According to PET-OMAD-S (machine-learned potential), β-Si3N4 in P63/m (started as P63) has a relative energy vs. the I-43d polymorph of -80.62 meV per atom.
According to RPBE, gamma-Ge<sub>3</sub>N<sub>4</sub> in Fd-3m (remark: doubtful: it includes the strain energy of another functional's geometry) has a relative energy vs. the I-43d polymorph of 23.97 meV per atom.